{"compound": "ramsdellite titanium dioxide", "system": "gadolinium atom occupying a titanium lattice site, 1 out of 8", "method": "PBEsol+SOC", "total spin magnetic moment of the cell [μB]": 5.991, "maximum site-projected spin moment [μB]": 6.533, "largest single-atom μ_orb (magnitude) [μB]": 0.013}
{"compound": "CrPS3Te", "system": "zinc atom occupying a chromium lattice site in a sheet, 1 out of 6", "method": "DFT (PBEsol)", "total spin magnetic moment of the cell [μB]": 14, "maximum site-projected spin moment [μB]": 2.704}
{"compound": "Hg5SSeTe3", "space_group": "Cm", "system": "bismuth atom occupying a tellurium lattice site (site 3 of 3), 1 out of 9", "method": "DFT (PBEsol)", "remark": "doubtful", "total spin magnetic moment of the cell [μB]": 0.380, "maximum site-projected spin moment [μB]": 0.060}
{"compound": "Sn2CaSrTe4", "space_group": "P2/m", "system": "neutral tin on the tellurium site (next to 2 Ca, 3 Sn and 1 Sr), calculated in a cell of 32 atoms", "method": "r2SCAN meta-GGA", "total spin magnetic moment of the cell [μB]": 2, "maximum site-projected spin moment [μB]": 0.444}
{"compound": "VZrTe4", "system": "bromine atom occupying a tellurium lattice site (next to 1 V and 2 Zr) in a sheet, 1 out of 24", "method": "r2SCAN meta-GGA", "remark": "doubtful", "total spin magnetic moment of the cell [μB]": 9.445}
{"compound": "VInBaF6", "space_group": "P3m1", "system": "neutral barium self-interstitial, calculated in a cell of 27 atoms", "method": "DFT (PBEsol)", "total spin magnetic moment of the cell [μB]": 8, "maximum site-projected spin moment [μB]": 2.011}
{"compound": "B-type yttrium oxide", "system": "gadolinium atom occupying an yttrium lattice site (site 2 of 3), 1 out of 18", "method": "OFR2", "total spin magnetic moment of the cell [μB]": 7, "maximum site-projected spin moment [μB]": 6.641}
{"compound": "MgLa3AlS7", "space_group": "P63", "system": "Cl substituting for S (site 3 of 3), 1 in 14", "method": "optB88-vdW", "remark": "doubtful", "total spin magnetic moment of the cell [μB]": 0.035, "maximum site-projected spin moment [μB]": 0.006}
{"compound": "Cd2Zn4S5Se", "space_group": "Pm", "system": "Bi substituting for Cd (next to 4 S), 1 in 4", "method": "r2SCAN+D4", "total spin magnetic moment of the cell [μB]": 1, "maximum site-projected spin moment [μB]": 0.283}
{"compound": "AlFeCrW", "space_group": "F-43m", "system": "silicon atom occupying an aluminum lattice site, 1 out of 8", "method": "r2SCAN meta-GGA", "total spin magnetic moment of the cell [μB]": 7.048}
{"compound": "Bi2Mn2Ca", "space_group": "P-3m1", "system": "gallium atom occupying a manganese lattice site, 1 out of 12", "method": "TM", "total spin magnetic moment of the cell [μB]": 5.915, "maximum site-projected spin moment [μB]": 4.156}
{"compound": "Pb2K2O3", "space_group": "I2_13", "system": "bismuth atom occupying a lead lattice site, 1 out of 8", "method": "SCAN", "remark": "doubtful", "total spin magnetic moment of the cell [μB]": 0.481, "maximum site-projected spin moment [μB]": 0.102}
{"compound": "FePt6Cu", "space_group": "Fm-3m", "system": "neutral Fe vacancy, 32-atom cell", "method": "HSE06 hybrid DFT", "remark": "not the ground state; doubtful", "total spin magnetic moment of the cell [μB]": 14.99}
{"compound": "Sn2GeSi3N8", "space_group": "R3m", "system": "indium atom occupying a tin lattice site (6-fold site), 1 out of 4", "method": "r2SCAN+rVV10", "total spin magnetic moment of the cell [μB]": 1, "maximum site-projected spin moment [μB]": 0.136}
{"compound": "SiO2 (silica)", "space_group": "P6_322", "system": "magnesium atom occupying a silicon lattice site, 25% Mg doping", "method": "PBEsol+SOC", "total spin magnetic moment of the cell [μB]": 1.999, "maximum site-projected spin moment [μB]": 0.448, "largest single-atom μ_orb (magnitude) [μB]": 0.007}
{"compound": "trirutile Bi2MgO6", "system": "rhenium atom occupying a bismuth lattice site, 1 out of 8", "method": "DFT (PBEsol)", "remark": "doubtful", "total spin magnetic moment of the cell [μB]": 0.222, "maximum site-projected spin moment [μB]": 0.063}
{"compound": "PbHgO3", "space_group": "R-3", "system": "neutral mercury vacancy, calculated in a cell of 40 atoms", "method": "TM", "total spin magnetic moment of the cell [μB]": 2.074, "maximum site-projected spin moment [μB]": 0.138}
{"compound": "scheelite-type SrMoO4", "space_group": "I41/a", "system": "In substituting for Sr, 1 in 4", "method": "BEEF-vdW", "total spin magnetic moment of the cell [μB]": 0.999, "maximum site-projected spin moment [μB]": 0.447}
{"compound": "CoTeBr", "space_group": "Pmmn", "system": "neutral bromine vacancy, calculated in a cell of 24 atoms", "method": "HSE06 hybrid DFT", "remark": "doubtful", "total spin magnetic moment of the cell [μB]": 2.375}
{"compound": "Pd8Fe", "space_group": "I4/mmm", "system": "neutral interstitial oxygen atom, calculated in a cell of 27 atoms", "method": "r2SCAN meta-GGA", "remark": "doubtful", "total spin magnetic moment of the cell [μB]": 18.54}
{"compound": "Co4VHf", "space_group": "F-43m", "system": "scandium atom occupying a hafnium lattice site, 1 out of 4", "method": "r2SCAN meta-GGA", "remark": "doubtful", "total spin magnetic moment of the cell [μB]": 29.3}
{"compound": "Y2SSe2", "space_group": "Cmcm", "system": "Sb substituting for S, 1 in 6", "method": "HSE06 hybrid DFT", "remark": "doubtful", "total spin magnetic moment of the cell [μB]": 0.000, "maximum site-projected spin moment [μB]": 0.000}
{"compound": "RbSb", "space_group": "P2_12_12_1", "system": "lead atom occupying an antimony lattice site (7-fold site), 1 out of 16", "method": "r2SCAN meta-GGA", "total spin magnetic moment of the cell [μB]": 1, "maximum site-projected spin moment [μB]": 0.265}
{"compound": "Fe2K2Rb4O5", "space_group": "Cm", "system": "strontium atom occupying a potassium lattice site, 1 out of 4", "method": "r2SCAN meta-GGA", "remark": "doubtful: the moment doesn't fit the electron count, so bands are partly filled on this k-mesh", "total spin magnetic moment of the cell [μB]": 0.608, "maximum site-projected spin moment [μB]": 3.427}
{"compound": "chalcopyrite-type zinc tin antimonide", "system": "tantalum atom occupying a tin lattice site, 1 out of 8", "method": "AM05", "total spin magnetic moment of the cell [μB]": 0.926, "maximum site-projected spin moment [μB]": 0.500}
{"compound": "Ca3AsClBr2", "space_group": "P4/mmm", "system": "germanium atom occupying an arsenic lattice site, 1 out of 4", "method": "r2SCAN meta-GGA", "total spin magnetic moment of the cell [μB]": 0.932, "maximum site-projected spin moment [μB]": 0.381}
{"compound": "Y2GeMoO8", "space_group": "I-4", "system": "In substituting for Ge, 1 in 4", "method": "DFT-LDA", "total spin magnetic moment of the cell [μB]": 1, "maximum site-projected spin moment [μB]": 0.099}
{"compound": "GaAl4B3N8", "space_group": "Cm", "system": "neutral Al vacancy (site 4 of 4), 32-atom cell", "method": "PBEsol+D3(BJ)", "remark": "doubtful: the moment doesn't fit the electron count, so bands are partly filled on this k-mesh", "total spin magnetic moment of the cell [μB]": 1.933, "maximum site-projected spin moment [μB]": 0.725}
{"compound": "ZrAgKF6", "space_group": "P312", "system": "neutral interstitial hydrogen atom, calculated in a cell of 27 atoms", "method": "DFT (PBEsol)", "total spin magnetic moment of the cell [μB]": 1, "maximum site-projected spin moment [μB]": 0.158}
{"compound": "Ni3Pd4Co7", "space_group": "P3m1", "system": "platinum atom occupying a palladium lattice site (site 4 of 4), 8.33% Pt doping", "method": "r2SCAN meta-GGA", "remark": "doubtful: differences from other cells or methods may come from unequal k-meshes, smearings or other settings", "total spin magnetic moment of the cell [μB]": 49.32}
{"compound": "SnHfGe2O7", "space_group": "C2", "system": "Ga substituting for Ge, 16.7% Ga", "method": "DFT-LDA", "total spin magnetic moment of the cell [μB]": 1, "maximum site-projected spin moment [μB]": 0.257}
{"compound": "ZnMnSiO5", "space_group": "P-1", "system": "Ta substituting for Mn (site 1 of 2), 1 in 4", "method": "vdW-DF2", "remark": "not the ground state", "total spin magnetic moment of the cell [μB]": 9.988, "maximum site-projected spin moment [μB]": 3.128}